Calculated properties

* VPd15In4 (P4/mmm, no. 123): r2SCAN average Bader volume of V 10.0 Å^3, average Bader volume of Pd 16.3 Å^3, average Bader volume of In 14.6 Å^3
* C2H10Cl2N2O (P2_1/c, no. 14): r2SCAN+rVV10 average Bader volume of C 7.8 Å^3, average Bader volume of H 3.7 Å^3, average Bader volume of O 15.0 Å^3, average Bader volume of N 10.7 Å^3, average Bader volume of Cl 32.9 Å^3
* C24H24I6N12O2 (P-1, no. 2): r2SCAN+rVV10 average Bader volume of C 9.4 Å^3, average Bader volume of H 5.3 Å^3, average Bader volume of O 16.9 Å^3, average Bader volume of N 15.2 Å^3, average Bader volume of I 49.5 Å^3
* BaP4Te2 (Pnma, no. 62): r2SCAN+rVV10 average Bader volume of Ba 27.9 Å^3, average Bader volume of P 20.9 Å^3, average Bader volume of Te 39.6 Å^3